Calculated properties

1. an O vacancy near the interface of Al2O3 on Ga-terminated GaAs(001), 1.3 Å into the amorphous Al2O3 from interface 2, the lower cation-terminated (001) face of GaAs against Al2O3, at a site bonded to 2 Al + 1 Ga: DFT (r2SCAN) (remark: one site in one model; not converged with the cell's size; a lower structure may be missing; the same calculation in HSE06 missed its lab check) transition level above valence band of GaAs (+2/+1) 0.38 eV